W/W(1 ML)/Ta(110) with the overlayer pseudomorphic, single adatom was studied in transition-state theory on PBEsol with r2SCAN+rVV10's prefactor (remark: not checked against measurements; the added element's arrangement is assumed), where its hopping rate per path in the easiest direction at 25 °C equals 1.1e-08 s⁻¹, its hopping rate per path in the easiest direction at 100 °C equals 0.00013 s⁻¹, its hopping rate per path in the easiest direction at 250 °C equals 6.4 s⁻¹ and its hopping rate per path in the easiest direction at 400 °C equals 2500 s⁻¹.
the first intermediate in the aqueous cleavage of the Si-O bond of Si(OH)3-OAl(OH)2(H2O) (a cluster model of a silicate of Al) by HF2⁻ (3 further explicit waters, etchant at 1 mol/L, associative path; at this point: adduct) was studied in B3LYP-D4/C-PCM, where its interatomic distance r(Si-O) for the bond to the departing group equals 1.624 Å, its length of the new Si-F bond equals 1.816 Å and its new bond–leaving group bond angle equals 92 deg.
Within optB88-vdW//rev-vdW-DF2, AlH(Me-amd) adsorbed on Al/Ir-terminated IrAl(110) (Me-amd: N,N'-dimethylacetamidinate) (remark: the same calculation in rev-vdW-DF2 missed its lab check; a bond is so stretched that an adsorbate may be little more than its pieces) is found to have a reaction energy to form it from solid aluminum and gaseous CH4, NH3 and H2 of 0.50 eV.
the reaction CH2CHCH2* → CH2CHCH* + H* on Al/Co-terminated CoAl(110) was studied in r2SCAN+rVV10//rev-vdW-DF2 (remark: the same calculation in rev-vdW-DF2 missed its lab check; the slab's lower magnetic state isn't used), where its activation energy from the adsorbed reactant equals 0.48 eV.